Computed values

Compound	System	Method	Remark	Result
Si(100)-(2×1), with one H on each dimer atom	band of the skeletal bend at CH bonded to two C and Hf (mixed with the antisymmetric Hf-C stretch of CH bonded to two C and Hf; skeletal bend at C bonded to three C and Hf; the 3rd highest in wavenumber of 3 such; one mode per cell) at the reacting site after the step Si-H* + Hf(MeCp)2Me(OMe) → Si-Hf(MeCp)2(OMe)* + CH4, 1.2 nm² cell	GGA-PBEsol	not checked against measurements; the product may have lower forms; rough, from few k-points	in-plane infrared intensity Ix + Iy per cell 10 km/mol
(101) surface of α-cristobalite SiO2 with 4.9 Q³ silanols/nm²	band of the antisymmetric C-H stretch of CH3 bonded to N (the lower in wavenumber of 2 such; 5 modes per cell) at the reacting site after the step B-O-H* + Hf(NMe2)4 → B-O-Hf(NMe2)3* + HNMe2 (earlier: BCl3 binds at O-H and loses Cl as HCl, then H2O replaces the grafted group's Cl with OH, releasing HCl (twice)), 1.6 nm² cell	r²SCAN+rVV10	not checked against measurements; the product may have lower forms	infrared intensity per cell for polarization perpendicular to the surface 61 km/mol
hydroxylated monoclinic HfO2(-111), with 2.3 terminal OH and 2.3 bridging OH per nm²	band of the bend of CH bonded to two C (mixed with the C-C stretch of CH bonded to two C; the 2nd highest in wavenumber of 9 such; one mode per cell) at the reacting site after the step OH* + aniline → NHPh* + H2O, 1.3 nm² cell	r²SCAN+rVV10	not checked against measurements; the product may have lower forms	infrared intensity per cell for polarization perpendicular to the surface 1.2 km/mol
amorphous InGaZnO4 with 6.9 OH per nm²	band of the bend of OH bonded to two Zn (mixed with the twist of SiH2 bonded to two O; torsion of OH bonded to Si; the higher in wavenumber of 2 such; one mode per cell) at the reacting site after the step O-SiH3* + H2O → O-SiH2(OH)* + H2 (earlier: SiH3(NiPr2) binds at O-H and loses NiPr2 as HNiPr2), 1.2 nm² cell	GGA-PBEsol	not checked against measurements; one small patch, and a learned potential made the glass; the product may have lower forms; rough, from few k-points	in-plane infrared intensity Ix + Iy per cell 370 km/mol
β-Si3N4(0001) with 6.0 NH2 and 6.0 NH per nm²	band of the antisymmetric N-H stretch of weakly hydrogen-bonded NH2 bonded to Si (2 modes per cell) at the reacting site after the step N-H* + Mo(NtBu)2(NMe2)2 → N-Mo(NtBu)2(NMe2)* + HNMe2, 1.5 nm² cell	GGA-PBEsol	not checked against measurements; the product may have lower forms	infrared intensity per cell for polarization perpendicular to the surface 33 km/mol
Ru(0001) surface with a (2×2) overlayer of O in hcp hollows at 0.25 ML coverage	band of the skeletal bend at N bonded to two C and two Ru (mixed with the symmetric Ru-N stretch of N bonded to two C and two Ru; the higher in wavenumber of 2 such; one mode per cell) at the reacting site after the step Hf(NMe2)4 → Hf(NMe2)3* + NMe2*, 1.0 nm² cell	GGA-PBEsol	not checked against measurements; the product may have lower forms	infrared intensity per cell for polarization perpendicular to the surface 0.2 km/mol